Calculated properties

When a two-atom system of uncharged Li and Lu in free space (lowest electronic state found, spin-unrestricted) is calculated with scalar-relativistic r2SCAN, the number of excess majority-spin electrons at a distance of 0.125 Å is 6, the number of excess majority-spin electrons at a distance of 0.15 Å is 4, the number of excess majority-spin electrons at a distance of 0.2 Å is 4, the number of excess majority-spin electrons at a distance of 0.25 Å is 4, the number of excess majority-spin electrons at a distance of 0.3 Å is 4 and the number of excess majority-spin electrons at a distance of 0.35 Å is 4. When the gas-phase reaction Ga(NEt2)3 + NH3 → Ga(NH2)(NEt2)2 + HNEt2 is calculated with PBE0-D3(BJ), the magnitude of the imaginary frequency at the transition state is 1334 cm-1, the d(N-H) of the breaking bond in the transition state is 1.268 angstrom, the d(Ga-N) of the breaking bond in the transition state is 2.020 angstrom, the forming N-H bond length in the transition state is 1.353 angstrom and the forming Ga-N bond length in the transition state is 2.016 angstrom. We ran r2SCAN with semicore states on an O atom (bonded to 2 In and 2 Zn at 1.95 to 2.21 Å) in amorphous form of InGaZnO₄ (defect-free, quenched sample 3) (remark: such values missed their lab check; a learned potential made the glass) and found that its ¹⁷O NMR quadrupolar coupling parameter C_Q is -3.33 MHz. When the reaction CH3CH2CH* → CH3CH2C* + H* on Si-terminated PtSi(011) (axes b < a < c) is calculated with RPBE//rev-vdW-DF2 (remark: not checked against measurements; the surface itself rearranges), the reaction energy at infinite separation of the adsorbed species is 0.35 eV. When N_O in amorphous In-Ga oxide (In:Ga = 3:1) (at an O site originally bonded to In at 2.15 Å, In at 2.16 Å, In at 2.17 Å, In at 2.21 Å) is calculated with DD-PBE0 (remark: a learned potential made the glass; not checked against measurements, and a related check on crystals missed; a single hole may be bound too weakly; one site in one model; includes a lasting rearrangement of the glass), the effective U of the defect is -0.29 eV. When La,Al-codoped t-Hf₀.₅Zr₀.₅O₂ (P42/nmc) with 6.25% La and 6.25% Al on the cation sublattice and 3.12% of O sites vacant for charge compensation (stress-free, one quasi-random Hf14Zr14La2Al2O62 cell) is calculated with DFT-LDA (remark: the same calculation in r2SCAN+rVV10 missed its lab check; the polar phase is strongly distorted; the tetragonal cell is distorted, and is tetragonal only on average), the energy above the polar orthorhombic phase (Pca2_1) is -40.1 meV per formula unit. When a (001)-oriented rock-salt SrO/BaO superlattice (2 and 1 cation planes in turn, stress-free, space group I4/mmm) is calculated with DD-PBE0 on r2SCAN+rVV10 geometries (remark: not checked against measurements), the theoretical bandgap energy is 4.38 eV. When the reaction CHCHCHCCHCO* → CCHCHCCHCO* + H* on Ir(111) is calculated with harmonic transition-state theory on RPBE//rev-vdW-DF2, the 200 °C forward rate constant, log10(k/s⁻¹) is 11.1, the 300 °C forward rate constant, log10(k/s⁻¹) is 11.6, the 400 °C forward rate constant, log10(k/s⁻¹) is 11.9 and the log10 of the reverse reaction rate per site in s⁻¹ at unit coverages and 300 °C is 8.5. We ran optB86b-vdW on a 5-layer stack of WSe2 in AbA CaC AbA CaC AcA stacking (sites lettered from the bottom, anions in capitals) (remark: not checked against measurements) and found that its average electrostatic potential at the atoms of layer 2 relative to those of layer 1 (layers numbered from the bottom) is 57.2 mV, its average electrostatic potential at the atoms of layer 3 relative to those of layer 2 (layers numbered from the bottom) is -47.6 mV, its average electrostatic potential at the atoms of layer 4 relative to those of layer 3 (layers numbered from the bottom) is 48.1 mV and its average electrostatic potential at the atoms of layer 5 relative to those of layer 4 (layers numbered from the bottom) is -8.2 mV. When Hᵢ-Pd_{Si} in diamond cubic Si (Fd-3m) (charge 0, spin 1/2, about C1 symmetry, nucleus: Si with 4 Si at 2.34 to 2.36 Å, 5.97 Å from the atom with the most spin) is calculated with DD-PBE0 on HSE06 geometries (remark: the isotropic part lacks core polarization), the ²⁹Si Fermi contact term is -22.2 MHz and the anisotropic HF interaction constant b for ²⁹Si (defined by A∥ = a + 2b) is -4.18 MHz. We ran r²SCAN on ZnO (P63mc) with S on 2.78% of the O sites (1.2×10²¹ cm⁻³) (periodic array of neutral dopants, at the undoped r2SCAN lattice, no spin-orbit coupling) (remark: not checked against measurements) and found that its theoretical band gap E_g of the undoped host is 1.232 eV and its theoretical occupied–unoccupied gap of the doped cell on the sampled k-grid is 1.229 eV. We ran optB88-vdW//r2SCAN+rVV10 on tetrakis(dimethylamido)hafnium adsorbed on a full inhibitor layer of tris(dimethylamino)(methyl)silane (bound by SiMe(NMe2)3 + H* → SiC5H15N2* + C2H7N; 1.4 per nm²), less one molecule per cell, on amorphous SiO₂ with 4.1 OH/nm² (1.45 nm² cell) (remark: not checked against measurements; one patch of a glass that a learned potential made; the slab has a lower form) and found that its energy change on adsorption of the intact molecule (negative if bound) is -1.58 eV. We ran r2SCAN on PBEsol geometries on randomly placed Hf vacancies in HfN (Fm-3m) (5.8 per 100 lattice sites, or 12% of the Hf sites) and found that its density of states at the Fermi level is 0.21 states/(eV atom). We ran DFT-LDA on polar orthorhombic (Pca21) ZrO2 with Ge on 12.5% of the cation sites, with the dopants clustered on neighbouring sites (stress-free, Zr28Ge4O64 cell) (remark: not checked against measurements; uncertain, as one strain is very soft) and found that its bulk modulus (Voigt–Reuss–Hill average) is 211 GPa and its isotropic aggregate shear modulus, (G_V + G_R)/2 is 91 GPa. We ran r2SCAN+rVV10 on the reaction Cl* + H* → HCl(g) (recombinative desorption) at two bonded surface atoms (Ge-Cl and Sn-H) on Ge(110) with H termination away from the reaction site (1.36 nm² cell) (remark: not checked against measurements) and found that its reaction energy to the separated products is 1.67 eV, its reaction energy, final state = products on the surface before desorption is 1.43 eV and its E_des (product) is 0.24 eV. When the reaction O-H* + MoCl5 → O-MoCl4* + HCl at a full inhibitor layer of aniline (bound by aniline + OH* → C6H6N* + H2O; 2.3 per nm²), less one molecule per cell, on hydroxylated m-ZrO₂(-111) with 4.5 bridging OH/nm² (1.33 nm² cell, gas at 10 Pa) is calculated with transition-state theory on optB88-vdW//r2SCAN+rVV10 (remark: not checked against measurements; its electronic state is in doubt; with estimated vibrations), the log10(r_net / s⁻¹) per site at 250 °C, competing reactions neglected is 4.1, the log10(r_net / s⁻¹) per site at 400 °C, competing reactions neglected is 4.1 and the log10(r_net / s⁻¹) per site at 550 °C, competing reactions neglected is 4.0. We ran HSE on a Si dangling bond (backed by three Si, a centre of the Pb family) near the interface of (001) silicon with a Si₂N₂O overlayer (0.9 Å into the Si from interface 1) (remark: one site in one model; this method failed its lab check) and found that its U_eff (q = 0) is 0.97 eV. When Re on C's site in C (Fd-3m) (in its lowest form at each charge) is calculated with r²SCAN, the E(0/1-) - E_VBM is 2.66 eV, the pressure dependence of the (0/-1) level above E_V, d(E_T − E_V)/dP is 1 meV/GPa and the pressure coefficient of the (0/-1) transition level relative to the conduction band, as depth below the CBM is 4 meV/GPa. We ran r2SCAN+rVV10 on HBr* on m-HfO₂(001) fluorinated with 7.6 bridging F per nm² (coverage 0.95 per nm², reacted: split into Br (on Hf) and H (on O), 1 Br-H bond opened) (remark: not checked against measurements; one of several forms of this termination; the surface is metastable, as it has a lower form; other products may be lower) and found that its reactive chemisorption energy, gas-phase reference (negative = exothermic) is -1.44 eV. We ran CCSD(T)//ωB97X-D3(BJ) on the gas-phase ion-pair formation e⁻ + GaF3(CO) → GaF2(CO)⁺ + F⁻ + e⁻ (remark: not checked against measurements) and found that its thermochemical onset at 0 K is 10.28 eV. When solid Ru(C10H14)(acac)2 (C10H14 has SMILES CC1=CCC2C=CCC1C2) (molecular crystal, space group P21/c, 4 formula units per primitive cell) is calculated with PBE0-D4//rev-vdW-DF2 (remark: the same calculation in rev-vdW-DF2 missed its lab check on differences between like compounds), the vibrationless sublimation energy Δ_subE at 0 K is 113.3 kJ/mol, the molar enthalpy of sublimation at T = 298 K, taken as the electronic sublimation energy minus 2RT is 108.3 kJ/mol and the D4 dispersion correction to the static sublimation energy is 132.6 kJ/mol. When free-standing h-BN monolayer with one B vacancy, the 3 atoms bordering it swapped for O, plus one Pt adatom is calculated with HSE06+rVV10 on r2SCAN+rVV10 geometries (remark: the same calculation in r2SCAN+rVV10 missed its lab check), the E_bind at the most favourable binding site, free-atom reference, positive when bound is 1.60 eV, the relative energy of the permeation transition state (reference: isolated atom) is 0.65 eV, the energy of the most strongly bound site measured from the adatom state on the pristine sheet is -0.05 eV and the relative energy of the pass-through transition state (zero: adatom on pristine sheet) is 2.20 eV. When Va_{Si}-N_{C} in 4H-SiC (4H polytype, charge -2, C1 but nearly Cs symmetry) is calculated with RPBE at r2SCAN's lattice, the ⟨d(N–Si)⟩ over 3 Si neighbors of the defect N is 1.772 angstrom. We ran PBEsol + harmonic transition-state theory on rescaled r2SCAN geometries and vibrations on O migration by the interstitial mechanism in Pd2Si (P-62m) (in the fastest direction, along [001], under 1 bar of O2, as if the solution stayed dilute and no compound formed) (remark: not checked against measurements; one saddle of the network is mostly a move of host atoms, with an assumed prefactor; reaching this path from the most stable site may cost more) and found that its common logarithm of the permeability coefficient in atoms per metre per second at 100 °C is 6.0, its common logarithm of the permeability coefficient in atoms per metre per second at 400 °C is 11.4 and its common logarithm of the permeability coefficient in atoms per metre per second at 800 °C is 14.0. We ran r2SCAN ΔSCF on a Ga atom (with a share of the trapped electrons; neighbours O at 1.84 and 1.86 Å; nearest metal In at 2.76 Å; 2.09 Å from the defect) at an O vacancy holding one H (charge -1; as H on metal; the missing O was bonded to 1 In and 2 Ga; nearest metals Ga at 1.9 Å, Ga at 2.1 Å, In at 2.2 Å, In at 3.5 Å and Ga at 3.7 Å) in indium gallium oxide (amorphous, 1 In per 1 Ga) (remark: not checked against measurements; a learned potential made the glass; metals trap two of the electrons, and in HSE06 such forms are almost never as stable as charge +1; without the cell's charged background, about 0.2 eV higher per unit of positive charge) and found that its E_B(Ga 2p) − ⟨E_B(Ga 2p, defect-free film)⟩ is -0.41 eV. We ran r2SCAN-D4//ωB97X-D3(BJ) on the gas-phase dissociative electron attachment e⁻ + SnMeI2 → SnI2 + CH3⁻ (remark: not checked against measurements) and found that its thermochemical onset at 0 K is 1.16 eV. We ran HSE06 on r2SCAN geometries on an O atom (bonded to 4 In; 2.71 Å from the defect) at an O vacancy holding two H (charge 0; as two H on metals; the missing O was bonded to 3 In and 1 Zn; nearest metals In at 2.1 Å, In at 2.1 Å, In at 2.1 Å, In at 3.3 Å and In at 3.8 Å) in amorphous multicomponent oxide with In, Ga and Zn cations in a mole ratio of 4:1:1 (remark: such values missed their lab check; a learned potential made the glass; includes a lasting rearrangement of the glass; the sign means little, as η is near 1) and found that its ¹⁷O NMR quadrupolar coupling parameter C_Q is 2.64 MHz. When a N3≡Ga• dangling bond near the SiO₂/GaN polar-face interfaces (0.7 Å into the GaN from interface 1, the Ga face, (0001), of GaN against SiO2, total charge 0, reaction: Ga-H + HF → Ga-F + H2) is calculated with r2SCAN+rVV10 (remark: one path at one site in one model; the H2 is bound to the site; an end point may not be fully relaxed; more than one step, with one saddle converged; the path dips below its end; not checked against measurements), the E_TS − E_FS is 0.94 eV. When Ti-alloyed polar Pca2₁ ZrO₂ with Ti on 3.12% of cation sites (stress-free, one quasi-random Zr31TiO64 cell) is calculated with HSE, the orientationally averaged static dielectric constant, clamped cell is 25.9, the static dielectric tensor component ε_11 at fixed strain, with 1 along the long axis a is 21.6, the ε_b at fixed strain (static) is 27.9 and the static k value along the polar c axis at fixed strain is 28.2. When a two-atom system of uncharged Mn and Ni in free space (lowest electronic state found, relative to the separate atoms) is calculated with scalar-relativistic MP2 (remark: not checked against measurements), the interaction energy ΔE_int at 0.25 Å is 7582.4 eV, the interaction energy ΔE_int at 0.3 Å is 4889.6 eV, the interaction energy ΔE_int at 0.35 Å is 3329.1 eV, the interaction energy ΔE_int at 0.4 Å is 2364.0 eV, the interaction energy ΔE_int at 0.45 Å is 1635.9 eV and the interaction energy ΔE_int at 0.6 Å is 582.8 eV. We ran r²SCAN on a Zn atom (bonded to 4 O; 2.40 Å from the defect) at interstitial H (charge -1; as a hydroxyl; nearest metals Zn at 2.4 Å, Zn at 2.5 Å, Ga at 2.5 Å, Zn at 2.8 Å and In at 3.1 Å) in amorphous multicomponent oxide with In, Ga and Zn cations in a mole ratio of 1:3:2 (remark: not checked against measurements; a learned potential made the glass; metals trap two of the electrons, and in HSE06 such forms are almost never as stable as charge +1; includes a lasting rearrangement of the glass; without the cell's charged background, about 0.2 eV higher per unit of positive charge; with the core hole its sign may differ) and found that its initial-state zinc 1s core-electron binding energy minus its mean value in the film without defects is -0.46 eV and its initial-state Zn 1s core-level shift (CLS) from the same atom's binding energy in the pristine structure is -0.34 eV. We ran vdW-DF2 on GaEt3 adsorbed on bare TiN(100) (coverage 0.86 per nm², intact) (remark: the same calculation in r2SCAN+rVV10 missed its lab check) and found that its E_ads (negative for stable adsorption) is -0.92 eV.